Computed values

We ran GGA-PBEsol on a neutral Ge monovacancy in a sheet of GeSc$_2$SeTe$_3$ (28-atom supercell, elemental reference states) and found that its defect formation energy is 1.6 eV.
We ran GGA-PBEsol on a neutral In monovacancy in SnIn$_2$Ag$_9$ in P2/m, monoclinic (24-atom supercell, elemental reference states) and found that its defect formation energy is 1.1 eV.
When a neutral Hf monovacancy in HfZr$_2$SiO$_8$ in Cmmm, orthorhombic (48-atom supercell, elemental reference states) is calculated with GGA-PBEsol (remark: doubtful: it includes the strain energy of another functional's geometry), the defect formation energy is 15.0 eV.
When a neutral Ga antisite on the Al site (site 1 of 2) in Al$_3$Ga$_2$P$_5$ in Imm2, orthorhombic (30-atom supercell, elemental reference states) is calculated with GGA-PBE (remark: doubtful: it includes the strain energy of another functional's geometry), the defect formation energy is 0.4 eV.